Simulation summary

| crystal | symmetry | case | functional | net atomic charge of Li from Bader analysis, defect charge state +1 [e] | net atomic charge of Li from Bader analysis, defect charge state -1 [e] |
|---|---|---|---|---|---|
| MgZnSe2 | P-4m2 | Li on Mg's site, an ordered alloy | r²SCAN+rVV10 | 0.87 | 0.87 |